First-principles data

formula	theory	remark	result
Y$_{3}$Ge$_{5}$(001) covered by PdTe(10$\bar{1}$0)	r2SCAN+rVV10	-	interface separation energy 1.49 J m⁻²; shortest nearest-neighbour distance across the interface 2.41 Å; contact potential difference 0.59 eV
Sb(0001) covered by YH$_{2}$(111)	r2SCAN+rVV10	-	interface separation energy 0.80 J m⁻²; shortest nearest-neighbour distance across the interface 3.04 Å; contact potential difference -1.43 eV
B$_{6}$P(01$\bar{1}$2) covered by KCuO$_{2}$(110)	r2SCAN+rVV10	-	interface separation energy 2.38 J m⁻²; shortest nearest-neighbour distance across the interface 1.34 Å; interface dipole -3.65 eV
BaMg$_{2}$P$_{2}$(10$\bar{1}$1) covered by Ba$_{2}$PbO$_{4}$(001)	r2SCAN+rVV10	-	interface separation energy 1.15 J m⁻²; shortest nearest-neighbour distance across the interface 1.98 Å; interface dipole -1.44 eV
Bi$_{2}$O$_{2}$S(011) covered by orthorhombic perovskite BaTiO$_{3}$(100)	r2SCAN+rVV10	-	interface separation energy 1.13 J m⁻²; shortest nearest-neighbour distance across the interface 1.88 Å; interface dipole 1.57 eV
cubic CdSe(110) covered by V$_{3}$Sb(110)	r2SCAN+rVV10	this method failed a lab check: work of separation	interface separation energy 2.75 J m⁻²
YF$_{3}$(010) covered by tetragonal GeO$_{2}$(110)	r2SCAN+rVV10	-	interface separation energy 0.82 J m⁻²; shortest nearest-neighbour distance across the interface 1.83 Å; interface dipole 1.25 eV
Ba$_{2}$SnO$_{4}$(001) covered by MgS(100)	r2SCAN+rVV10	-	interface separation energy 0.51 J m⁻²; shortest nearest-neighbour distance across the interface 1.97 Å; interface dipole 1.67 eV
P4/mmm CoPt(100) on Pbca ZnSb(100)	r2SCAN+rVV10	this method failed a lab check: work of separation	interface separation energy 2.82 J m⁻²
CuSbS$_{2}$(001) covered by Ba$_{2}$ZnO$_{3}$(001)	r2SCAN+rVV10	-	interface separation energy 0.75 J m⁻²; shortest nearest-neighbour distance across the interface 2.01 Å; interface dipole -1.54 eV
LaLuO$_{3}$(100) covered by BaSnO$_{3}$(110)	r2SCAN+rVV10	-	interface separation energy 3.01 J m⁻²; shortest nearest-neighbour distance across the interface 2.06 Å; interface dipole 0.69 eV
WS$_{2}$(0001) covered by PbZrO$_{3}$(100)	r2SCAN+rVV10	-	interface separation energy 0.29 J m⁻²; shortest nearest-neighbour distance across the interface 2.87 Å; interface dipole 0.00 eV